CH₃OH on the (111) surface of iridium precovered with 7.8 CO species per nm², 1.03 nm² cell by rev-vdW-DF2 (remark: the layer rearranges into a higher form than its reference, and a lower one may exist) => shortest bond from adsorbate O to surface Ir 2.31 Å, longest C-H bond length within the adsorbate 1.10 Å, C-O bond length within the adsorbate 1.45 Å, O-H bond length within the adsorbate 0.98 Å